Within sX-LDA, IrTaO4 (100) (C2/m, #12) (5.9 Å slab) is found to have an EA of 5.58 eV.
Within GGA-PBEsol, Se_O (site 1 of 9) in α-Zn3BPO7 (site fraction 1/28) is found to have a substitutional energy of 3.65 eV.
Within r²SCAN+D4, v_I^{0} (next to 2 Zn) in ZnCdI4 (P-4m2, #115) (24 atoms per supercell, pure elements as reference) (remark: doubtful: it includes the strain energy of another functional's geometry) is found to have a defect formation enthalpy ΔH_f of 3.31 eV.
Within PET-OMat-S (machine-learned potential), v_Zr^{0} in PtSnZrS6 (Cm, #8) (36 atoms per supercell, pure elements as reference) (remark: doubtful: it includes the strain energy of another functional's geometry) is found to have a defect formation enthalpy ΔH_f of 7.12 eV.
Within r²SCAN, Zn_Cu (9-fold site) in Sn2Cu4Sc3 (P31m, #157) (site fraction 1/12) is found to have a lattice parameter a of 6.677 Å, a c of 4.167 Å, a ⟨d_NN⟩ (dopant site, 9-fold coordination) of 2.625 Å and an atomic volume change ΔΩ/Ω_0 of 0.431 %.
BiCuO3 (001) (P2_1/c, #14) (8.4 Å slab) was studied in r²SCAN, where its IP equals 5.64 eV.
aragonite CaCO3 (001) (15.9 Å slab) was studied in PET-OMat-S (machine-learned potential), where its surface energy σ equals 0.59 J/m². As measured, CaCO3 (R-3c) has a surface energy of 0.23 J/m² (single crystal, 298 K).
MgYCo3Cu (R3m) was studied in LDA, where its density of states within about 0.4 eV of the Fermi energy equals 0.997 states/eV per atom, its spin polarisation in the vicinity of the Fermi level equals -49.05 % and its highest spin moment of any atom equals 1.105 μ_B.
NiTi3 (001) (Cmcm, #63) (6.1 Å slab) was studied in r²SCAN, where its work function equals 4.03 eV.
Within LDA, Pt_Rh (11-fold site) in Rh6SrSb3As (P-6m2, #187) (site fraction 1/18) (remark: doubtful: it includes the strain energy of another functional's geometry) is found to have a substitutional energy of 0.35 eV.
A freestanding sheet of Te2Se (P6_3mc, #186) (number of layers: 1) was studied in rVV10 (remark: doubtful), where its IP equals 5.88 eV.
Within MS-PBEl, L12 Al3Ti (111) (Pm-3m, #221) (6.8 Å slab) (remark: doubtful: it includes the strain energy of another functional's geometry) is found to have a surface energy σ of 1.09 J/m².